{"formula": "rock-salt SnAs", "sg": "Fm-3m", "xc": "PBEsol+SOC", "near-Fermi-level density of states (DOS, window half-width ≈ 0.2 eV) [states/eV per atom]": 0.316, "average Fermi velocity [10⁵ m/s]": 14.93}
{"formula": "Cd3Sn3Se2Te4", "sg": "C2/m", "xc": "GGA-PBEsol", "ΔEf [eV/atom]": -0.32}